Simulation summary

gaseous Sn(SH)2, name: bis(sulfanyl)tin by ωB97X-D3(BJ) → Sn(center)–S(ligand) distance 2.400 Å, S–Sn–S angle 92 degrees
gaseous Sn(SH)3⁺, singlet, cation of: tris(sulfanyl)tin by ωB97X-D3(BJ) → Sn(center)–S(ligand) distance 2.302 Å, S–Sn–S angle 120 degrees
gaseous SnS2⁻, doublet, anion of: tin disulfide by ωB97X-D3(BJ) → Sn(center)–S(ligand) distance 2.271 Å, S–Sn–S angle 131 degrees
gaseous SnS2, name: tin disulfide by ωB97X-D3(BJ) → Sn(center)–S(ligand) distance 2.160 Å, S–Sn–S angle 180 degrees